HCOOH* → HCO* + OH* on Mo(110) precovered with 10.7 O atoms/nm², simulation cell of 1.12 nm² in the surface plane
functional: r2SCAN+rVV10//rev-vdW-DF2
remark: the same calculation in rev-vdW-DF2 missed its lab check on clean surfaces' barriers; the layer has a lower arrangement that the search missed; the barrier may be far too high, as the path may not begin at the reactant's lowest pose; counts from the reactant's rearranged layer; the top may be too high, as its layer is in a higher form than the reactant's
ΔΔE_TS (covered − clean, each vs. gas phase): 0.78 eV

4H-silicon carbide (P63mc, hexagonal), oxygen–scandium defect pair (O(i)–Sc(Si)), 4H polytype, charge +1, C1 but nearly Cs symmetry, local vibrational mode: the highest of 2, mainly a stretch of C-O
functional: HSE06 at r2SCAN's lattice
remark: the ground state's spin is unsure
harmonic wavenumber: 1259 cm⁻¹

TaN(100) slab (cubic polymorph), initially bare, with H surface coverage of 15.6 atoms per square nanometre, removal of one surface atom as Ta(g), lateral cell area of 0.77 nm²
functional: RPBE//r2SCAN+rVV10
remark: not checked against measurements; a rebuilt layer, which a real surface needn't reach; an upper bound; its electronic state is in doubt; r2SCAN+rVV10's magnetism here may be an artefact; the slab may be too thin; the starting surface has a lower form
energy cost of removal at the easiest site found, with any ligands abstracted from the surface: 8.80 eV

borosilicate glass with four B to 15 Si (modelled as Si30B8O72), reaction Si-O + H2 → Si-H + H-O of one molecule with one Si-O bond, lowest found in a search over such bonds
functional: r2SCAN+rVV10
remark: this method missed its lab check on reaction energies; the glass is a bond-switching model
E(product) − E(empty glass) − E(free molecule): 0.51 eV

Pt2Al3 (P-3m1, trigonal), freestanding nanowire (growth direction [10-10], diameter 0.75 nm), wire stoichiometry Al12Pt8, 20 atoms in the 1D unit cell, temperature 300 K, axial current flow
functional: PBEsol + non-self-consistent spin-orbit coupling on rescaled r2SCAN geometries
remark: not checked against measurements; partly reconstructed from the ideal cut; a lower structure may have been missed
G_ball (ΔEF = -0.2 eV): 1.65 G₀
G_ball (ΔEF = -0.1 eV): 1.71 G₀
G_ball (ΔEF = +0.1 eV): 1.79 G₀
G_ball (ΔEF = +0.2 eV): 1.06 G₀

monoclinic hafnium oxide, oxygen-site selenium (Se(O)), charge -1, spin 1/2, on the O site with 3 Hf at a mean 2.08 Å, about C1 symmetry, nucleus: Hf with 7 O at 2.04 to 2.26 Å, 6.71 Å from the atom with the most spin
functional: HSE
remark: hardly checked against measurements for such a metal; the orbital term is left out, and may be large; the isotropic part lacks core polarization
isotropic component of the ¹⁷⁷Hf hyperfine tensor: 7.03 MHz
dipolar ¹⁷⁷Hf hyperfine coupling constant T (A∥ = a_iso + 2T): 0.07 MHz

gaseous RhH(MeCp)(CH3)
functional: ωB97X-D3(BJ)
dipole moment: 2.37 D

β-Si3N4 (P63/m), Pd on Si's site, charge -3, spin 1/2, about C1 symmetry, nucleus: Pd with 4 N at 2.01 to 2.26 Å and 1 Si at 2.41 Å, part of the defect and with the most spin
functional: r2SCAN on HSE06 geometries
remark: transition-metal guests' couplings missed their lab check; the orbital term is left out, and may be large
¹⁰⁵Pd isotropic hyperfine parameter a: -19.6 MHz
¹⁰⁵Pd axial hyperfine constant b (with A∥ = a + 2b): 27.9 MHz